formula, symmetry, functional, result
AsO14P3Si2, No. 1, GGA-PBEsol, average distance between As and its 4 nearest neighbours 1.689 Å
Al4PSbAs2, Cm, GGA-PBE, average distance between As and its 4 nearest neighbours 2.494 Å; average distance between Sb and its 4 nearest neighbours 2.631 Å
Al6AsP2Sb3, No. 8, GGA-PBEsol, average distance between As and its 4 nearest neighbours 2.519 Å; average distance between P and its 4 nearest neighbours 2.437 Å
As3Be2Ge2P, No. 6, GGA-PBE, average distance between As and its 4 nearest neighbours 2.402 Å; average distance between P and its 4 nearest neighbours 2.240 Å
AsGa4In4P7, No. 6, r²SCAN, average distance between As and its 4 nearest neighbours 2.500 Å; average distance between P and its 4 nearest neighbours 2.469 Å
Al6As3PSb2, No. 6, r²SCAN, average distance between As and its 4 nearest neighbours 2.481 Å; average distance between Sb and its 4 nearest neighbours 2.613 Å
AsGa4In2PSb4, No. 6, GGA-PBE, average distance between As and its 4 nearest neighbours 2.599 Å; average distance between Sb and its 4 nearest neighbours 2.726 Å
AsBeGeP, No. 6, GGA-PBE, average distance between As and its 4 nearest neighbours 2.365 Å; average distance between P and its 4 nearest neighbours 2.297 Å
As5PPbSn2Zn3, No. 24, GGA-PBE, average distance between As and its 4 nearest neighbours 2.594 Å
Ga2AlAs3, Pm, GGA-PBEsol, average distance between As and its 4 nearest neighbours 2.453 Å
Al2AsIn6P6Sb, No. 8, GGA-PBEsol, average distance between As and its 4 nearest neighbours 2.587 Å; average distance between Sb and its 4 nearest neighbours 2.706 Å
AlAs6Ga3In2, No. 8, GGA-PBEsol, average distance between As and its 4 nearest neighbours 2.516 Å
AlAsGaSb, No. 24, GGA-PBE, average distance between As and its 4 nearest neighbours 2.505 Å
AsGa3N2, No. 36, r²SCAN, average distance between As and its 4 nearest neighbours 2.406 Å
AsCMnNa3O7, No. 11, GGA-PBEsol, average distance between As and its 4 nearest neighbours 1.720 Å
GaAl5As5P, Pm, GGA-PBE, average distance between As and its 4 nearest neighbours 2.478 Å; average distance between P and its 4 nearest neighbours 2.409 Å
As3Ga2In, No. 8, r²SCAN, average distance between As and its 4 nearest neighbours 2.520 Å
Ga4AlAsP3Sb, Cm, GGA-PBEsol, average distance between As and its 4 nearest neighbours 2.449 Å; average distance between P and its 4 nearest neighbours 2.380 Å
AsCdPSn, No. 24, r²SCAN, average distance between As and its 4 nearest neighbours 2.631 Å
AlAs2Ga, No. 8, r²SCAN, average distance between As and its 4 nearest neighbours 2.456 Å
AsGa3In3P2Sb3, No. 6, GGA-PBEsol, average distance between As and its 4 nearest neighbours 2.581 Å; average distance between P and its 4 nearest neighbours 2.502 Å
Al4PAs3, Cm, GGA-PBE, average distance between As and its 4 nearest neighbours 2.474 Å
Al2As5Ga4P, No. 1, r²SCAN, average distance between As and its 4 nearest neighbours 2.452 Å
AsB4N2P, No. 1, r2SCAN+D3(BJ), average distance between As and its 4 nearest neighbours 1.999 Å
AsCrCsPTe7, No. 1, GGA-PBE, average distance between As and its 4 nearest neighbours 2.715 Å
Al5As2PSb2, No. 8, GGA-PBEsol, average distance between As and its 4 nearest neighbours 2.479 Å; average distance between Sb and its 4 nearest neighbours 2.635 Å
In3Sb2As, Cmc21, GGA-PBEsol, average distance between As and its 4 nearest neighbours 2.647 Å
Al3As2Sb, No. 36, GGA-PBEsol, average distance between As and its 4 nearest neighbours 2.468 Å
Al5As8Ga3, No. 8, r²SCAN, average distance between As and its 4 nearest neighbours 2.457 Å
AsGa5N2PSb, No. 8, GGA-PBE, average distance between As and its 4 nearest neighbours 2.447 Å; average distance between Sb and its 4 nearest neighbours 2.638 Å
InGaAlSb2As, Pm, r²SCAN, average distance between As and its 4 nearest neighbours 2.566 Å; average distance between Sb and its 4 nearest neighbours 2.706 Å
As3Cd2P, No. 5, r²SCAN, average distance between As and its 4 nearest neighbours 2.569 Å; average distance between P and its 4 nearest neighbours 2.473 Å